{"formula": "sodium thioarsenate (Na3AsS4)", "sg": "I-43m", "xc": "PET-OMat-S (machine-learned potential)", "formation energy from the elements [eV atom⁻¹]": -0.76}
{"formula": "ordered AlTe0.5Se0.5", "case": "nanosheet", "xc": "PET-OMAD-S+D3(BJ) (machine-learned potential)", "formation energy from the elements [eV atom⁻¹]": -0.30}
{"formula": "GeZrTi2O8", "sg": "Imm2", "xc": "SevenNet-0 (machine-learned potential)", "formation energy from the elements [eV atom⁻¹]": -2.73}
{"formula": "GaIn2Sb3", "sg": "Cmcm", "xc": "r2SCAN+D3(BJ)", "remark": "doubtful: it includes the strain energy of another functional's geometry", "formation energy from the elements [eV atom⁻¹]": 0.07}
{"formula": "rhenium ditelluride (ReTe2)", "sg": "R3m", "xc": "LAK", "remark": "doubtful: it includes the strain energy of another functional's geometry", "formation energy from the elements [eV atom⁻¹]": 0.22}
{"formula": "CoFeMn", "sg": "Fmm2", "xc": "PBE", "formation energy from the elements [eV atom⁻¹]": 0.04}
{"formula": "Ti2AgCu", "sg": "P4mm", "xc": "PBE", "remark": "doubtful: it includes the strain energy of another functional's geometry", "formation energy from the elements [eV atom⁻¹]": -0.07}
{"formula": "SrCaF4", "sg": "P4/nmm", "xc": "PBEsol", "formation energy from the elements [eV atom⁻¹]": -3.99}
{"formula": "SnTi2CdO6", "sg": "R3", "xc": "revPBE", "remark": "doubtful: it includes the strain energy of another functional's geometry", "formation energy from the elements [eV atom⁻¹]": -2.06}
{"formula": "Ga2AlN3", "sg": "R3", "xc": "PBEsol", "remark": "doubtful: it includes the strain energy of another functional's geometry", "formation energy from the elements [eV atom⁻¹]": -0.83}
{"formula": "InFe4Pr7Ge12", "sg": "P4/m", "xc": "PBE", "formation energy from the elements [eV atom⁻¹]": -0.58}
{"formula": "ordered MoS1.5Te0.5", "sg": "P3m1", "xc": "LDA", "remark": "doubtful: it includes the strain energy of another functional's geometry", "formation energy from the elements [eV atom⁻¹]": -0.85}
{"formula": "Na6Cr2O8BrCl", "sg": "P4mm", "xc": "PBE", "formation energy from the elements [eV atom⁻¹]": -1.91}
{"formula": "ZrVMn", "sg": "Imma", "xc": "PBE", "formation energy from the elements [eV atom⁻¹]": -0.20}
{"formula": "YDy", "sg": "R-3m", "xc": "PET-OMat-S (machine-learned potential)", "formation energy from the elements [eV atom⁻¹]": 0.02}
{"formula": "GaInNSb", "sg": "R3m", "xc": "PBE", "formation energy from the elements [eV atom⁻¹]": 0.14}